DFT results

formula  case  method  remark  result
HCOOH* → CHOH* + O* on Mo(110) precovered with 1.7 (CH3)3CN/nm²  lateral cell area: 1.75 nm²  r2SCAN+rVV10//rev-vdW-DF2  the same calculation in rev-vdW-DF2 missed its lab check on clean surfaces' barriers  activation energy from the adsorbed reactant 0.42 eV; ETS − E(separately adsorbed products) 1.74 eV
the reaction SiH4* → SiH3* + H* on Si-terminated PtSi(011) (axes b < a < c) precovered with 10.1 F per nm²  1.58 nm² cell  rev-vdW-DF2  this method missed its lab check on clean surfaces' barriers; the surface itself rearranges; the layer rearranges into a lower form than its reference; an adsorbed state may be short-lived; it may split as it lands; the layer has a lower arrangement that the search missed; counts from the reactant's rearranged layer; the top may be too high, as its layer is in a higher form than the reactant's; may include a further rebuilding of the surface; the barrier may be too low, as DFT didn't follow the whole path  activation energy from the adsorbed reactant 0.85 eV